CdCl₂ in No. 166 ((0001) plane strained biaxially by +2%) was studied in PBE+D3(BJ), where its total (electronic + ionic) dielectric constant equals 7.3. Within DFT-PBE, SrCeO3 in P3m1 is found to have a total (electronic + ionic) dielectric constant of 28.1. TiSiO4 in Cmmm was studied in DFT (LDA) (remark: doubtful), where its total (electronic + ionic) dielectric constant equals 64.5. Experiment gives Ti0.5Si0.5O2 (alloy) a static permittivity of 23 (sol-gel film calcined at 600 C, 0.5 kHz to 13 MHz, approximate). ZnMgO₂ in No. 156 (ε_[0001] = -0.8%, uniaxial) was studied in DFT-PBE, where its total (electronic + ionic) dielectric constant equals 7.8. Al3As2Sb in I-4m2 was studied in AM05 (remark: doubtful), where its total (electronic + ionic) dielectric constant equals 12.4. MgSiO₃ in No. 155 was studied in DFT-PBE, where its total (electronic + ionic) dielectric constant equals 11.1. Experimentally, MgSiO3 (enstatite, Pbca) has a static permittivity of 8.23. Within DFT-PBE, wurtzite ZnS in No. 186 (-1.5% (0001) biaxial strain, out-of-plane dimension fixed) is found to have a total (electronic + ionic) dielectric constant of 8.8. In experiments on unstrained ZnS (ZnS type), the static permittivity is 8.3. K₅Cl₄I in No. 166 (pressure: 2 GPa) was studied in DFT-PBEsol, where its total (electronic + ionic) dielectric constant equals 4.6. ThTi2O6 in C2/c (-0.5% uniaxial strain along [010]) was studied in DFT-r2SCAN, where its total (electronic + ionic) dielectric constant equals 33.7. NbNa₃Se₄ in No. 217 was studied in DFT-r2SCAN, where its total (electronic + ionic) dielectric constant equals 14.0. Within DFT-PBEsol, ReNaO₄ in No. 88 ((001) plane strained biaxially by +2.4%) is found to have a total (electronic + ionic) dielectric constant of 8.4. TiHfSrBaO₆ in No. 25 ((001) plane strained biaxially by -4.5%) was studied in DFT (LDA), where its total (electronic + ionic) dielectric constant equals 21.0.